M08-HX gives monoclinic ordered P2Se0.25S0.75 in Cm a calculated band gap of 2.46 eV.

rev-vdW-DF2 predicts that As3BN4 in P-43m (remark: without LO-TO splitting) has a highest zone-center phonon frequency of 732 cm⁻¹.

DFT-PBEsol predicts that monoclinic AgMnO2 in C2/m (remark: not the ground state) has a volume of 12.2 Å³ per atom.

DFT-PBEsol predicts that Ga2PSb in R3m (on the lattice of In2PSb) has a lowest optical phonon at the zone centre (negative if imaginary) of 43.16 cm⁻¹.

r2SCAN+SOC predicts that Lu2AuZn in Pm (on the lattice of Y2AuZn) has a density of states within about 0.2 eV of the Fermi level of 0.596 states/eV per atom and a mean Fermi velocity of 3.917 10⁵ m/s.

r2SCAN+rVV10 predicts that trigonal InSnS3 in P-31m has a formation energy of -0.56 eV per atom.

DFT-r2SCAN predicts that monoclinic K2Tl3InBr6 in C2 (under biaxial strain of +0.5% in the (001) plane) has a lowest optical phonon at the zone centre (negative if imaginary) of 16.26 cm⁻¹, a mean electronic relative permittivity of 3.873 and a long-wavelength refractive index (mean over directions) of 1.968.

evGW0@r2SCAN gives AuBO2 in Cc (on the lattice of AgBO2) a calculated band gap of 2.22 eV.